DFT results

According to PBEsol, adsorbed Cl* on the (110) facet of RuAl (space group Pm3̄m) (unreconstructed, with the step along [1-11], on the vicinal (5 4 -1) surface with terraces 10.9 Å wide, one Cl per 10.3 Å of step, with Cl at the step, bonded to 1 Ru of the step's edge and 1 Ru of the terrace) has a vertical distance above the unrelaxed step edge of 0.14 Å, a lateral distance from the unrelaxed step edge (positive towards the lower terrace) of 2.48 Å and a closest Cl-Ru contact of 2.43 Å.